SevenNet-l3i5 (machine-learned potential) gives cadmium metastannate in R32, No. 155 a mean atomic volume of 13.5 Å³ per atom.